Simulation summary

We ran TASK on Al on Si's site with added H near the interface of nitrided SiO2 on the polar faces of 4H-SiC (0.5 Å into 4H-SiC from interface 1, Si face (0001) of 4H-SiC against nitrided SiO$_2$) (remark: one site in one model; shallow levels aren't counted; its depth differs with its charge) and found that its most stable defect charge state at the valence-band edge of 4H-SiC is 0.00 e and its equilibrium charge state at E$_F$ = E$_C$ in 4H-SiC is -2 e.